Compound; Symmetry; Method; Result
barium copper manganese oxide Ba3CuMn2O9; P6_3/mmc; r²SCAN; "density 6.40 g cm⁻³; energy above the convex hull of competing phases 114 meV/atom; energy of cohesion 5.01 eV atom⁻¹; N(EF) 0.52 per eV per atom"
sodium tantalum nickel antimonide NaTaNi2Sb2; R3m; GGA-PBEsol; "density 8.55 g cm⁻³; N(EF) 0.14 per eV per atom"